First-principles data

At the GGA-PBEsol level, Ni1 Si1 Y1 [I41md] shows a rigidity modulus of 52 GPa and a tensile modulus of 136 GPa.
According to r2SCAN+rVV10, the (121) face of trinickel boride [Pnma] (without spin polarization) has a specific surface energy of 3.0 J/m2.